sinoite (disilicon dinitride oxide), interstitial Pt (Ptᵢ) diffusion, path: the lowest for long-range travel along one line, charge 0 by DFT-PBEsol (remark: a rival form or path lies close; not checked against measurements) → ΔP_min, lowest principal value of the transition-state elastic dipole tensor less the orientational average of the ground-state one (P > 0 for expansion) -0.9 eV, second-largest eigenvalue of the migration dipole tensor P_sad − ⟨Pgs⟩, ground state averaged over its orientations, positive sign for dilation 1.2 eV, maximum eigenvalue of the elastic dipole difference P_saddle − ⟨Pgs⟩, with ⟨ ⟩ the average over orientations (positive = expansive) 3.3 eV
zinc-blende indium monophosphide (F4̄3m), diffusion of In-site Sc via In vacancies, path: the lowest for long-range travel, charge -3 by DFT-r2SCAN (remark: a rival form or path lies close; this method missed its lab check) → ΔP_min, lowest principal value of the transition-state elastic dipole tensor less the orientational average of the ground-state one (P > 0 for expansion) -4.3 eV, second-largest eigenvalue of the migration dipole tensor P_sad − ⟨Pgs⟩, ground state averaged over its orientations, positive sign for dilation 0.3 eV, maximum eigenvalue of the elastic dipole difference P_saddle − ⟨Pgs⟩, with ⟨ ⟩ the average over orientations (positive = expansive) 3.8 eV
cubic diamond (carbon), diffusion of C-site Se via C vacancies, path: the lowest for long-range travel, charge 0 by DFT-PBEsol (remark: depends on the cell's size; a rival form or path lies close; the same calculation in r2SCAN missed its lab check) → ΔP_min, lowest principal value of the transition-state elastic dipole tensor less the orientational average of the ground-state one (P > 0 for expansion) -22.6 eV, second-largest eigenvalue of the migration dipole tensor P_sad − ⟨Pgs⟩, ground state averaged over its orientations, positive sign for dilation 22.8 eV, maximum eigenvalue of the elastic dipole difference P_saddle − ⟨Pgs⟩, with ⟨ ⟩ the average over orientations (positive = expansive) 37.3 eV
rhombohedral perovskite lanthanum aluminum oxide, interstitial Mn (Mnᵢ) diffusion, path: the lowest for long-range travel, charge +2 by DFT-r2SCAN (remark: rough, as the host's stress is far from linear; a rival form or path lies close; the supercell may bias an open shell's anisotropy; not checked against measurements) → ΔP_min, lowest principal value of the transition-state elastic dipole tensor less the orientational average of the ground-state one (P > 0 for expansion) -7.7 eV, second-largest eigenvalue of the migration dipole tensor P_sad − ⟨Pgs⟩, ground state averaged over its orientations, positive sign for dilation -3.7 eV, maximum eigenvalue of the elastic dipole difference P_saddle − ⟨Pgs⟩, with ⟨ ⟩ the average over orientations (positive = expansive) 22.6 eV
rutile SnO2 (P42/mnm), Sb migration by the interstitial mechanism, path: the lowest for long-range travel along one line, charge +3 by DFT-HSE06 (remark: not checked against measurements) → ΔP_min, lowest principal value of the transition-state elastic dipole tensor less the orientational average of the ground-state one (P > 0 for expansion) -22.1 eV, second-largest eigenvalue of the migration dipole tensor P_sad − ⟨Pgs⟩, ground state averaged over its orientations, positive sign for dilation 7.3 eV, maximum eigenvalue of the elastic dipole difference P_saddle − ⟨Pgs⟩, with ⟨ ⟩ the average over orientations (positive = expansive) 10.3 eV
C-type yttrium(III) oxide, interstitial vanadium diffusion, path: the lowest for long-range travel, charge +2 by DFT-r2SCAN (remark: the supercell may bias an open shell's anisotropy; not checked against measurements) → ΔP_min, lowest principal value of the transition-state elastic dipole tensor less the orientational average of the ground-state one (P > 0 for expansion) -3.4 eV, second-largest eigenvalue of the migration dipole tensor P_sad − ⟨Pgs⟩, ground state averaged over its orientations, positive sign for dilation 6.9 eV, maximum eigenvalue of the elastic dipole difference P_saddle − ⟨Pgs⟩, with ⟨ ⟩ the average over orientations (positive = expansive) 10.5 eV
CuAu-type As₂GaIn, diffusion of As-site Se via As vacancies, an ordered alloy, path: the lowest for long-range travel within one plane, charge +2 by DFT-HSE06 (remark: the pair may not be bound; a rival form or path lies close; not checked against measurements) → ΔP_min, lowest principal value of the transition-state elastic dipole tensor less the orientational average of the ground-state one (P > 0 for expansion) -1.1 eV, second-largest eigenvalue of the migration dipole tensor P_sad − ⟨Pgs⟩, ground state averaged over its orientations, positive sign for dilation 0.7 eV, maximum eigenvalue of the elastic dipole difference P_saddle − ⟨Pgs⟩, with ⟨ ⟩ the average over orientations (positive = expansive) 13.8 eV
periclase (magnesium monoxide), diffusion of O-site C via O vacancies, path: the lowest for long-range travel, charge -2 by DFT-r2SCAN (remark: a rival form or path lies close; not checked against measurements) → ΔP_min, lowest principal value of the transition-state elastic dipole tensor less the orientational average of the ground-state one (P > 0 for expansion) -0.6 eV, second-largest eigenvalue of the migration dipole tensor P_sad − ⟨Pgs⟩, ground state averaged over its orientations, positive sign for dilation 3.2 eV, maximum eigenvalue of the elastic dipole difference P_saddle − ⟨Pgs⟩, with ⟨ ⟩ the average over orientations (positive = expansive) 23.2 eV
theta-Al2O3 (C2/m), Y migration by the vacancy mechanism, path: the lowest for long-range travel along one line, on Al's site, paired with a vacancy of Al, charge -3 by DFT-PBEsol (remark: a rival form or path lies close; not checked against measurements) → ΔP_min, lowest principal value of the transition-state elastic dipole tensor less the orientational average of the ground-state one (P > 0 for expansion) -14.4 eV, second-largest eigenvalue of the migration dipole tensor P_sad − ⟨Pgs⟩, ground state averaged over its orientations, positive sign for dilation 8.3 eV, maximum eigenvalue of the elastic dipole difference P_saddle − ⟨Pgs⟩, with ⟨ ⟩ the average over orientations (positive = expansive) 22.6 eV